First-principles data

[DFT-r2SCAN] Ba2HfTiO6 [Fm-3m], (1 0 0)-oriented surface: surface energy = 1.2 J/m²
[r2SCAN+rVV10] Ga4Sb3As [P3m1]: theoretical band gap = 0.0 eV [experiment: GaAs0.25Sb0.75 (alloy, F-43m): band gap 0.68 eV (polycrystal, 300 K, optical)]
[DFT-r2SCAN] Ni5InS2 [I4/mmm]: theoretical band gap = 0.0 eV
[r2SCAN+U] HgMn4In2Te4O24 [P-1]: shear modulus = 38 GPa, Young's modulus = 101 GPa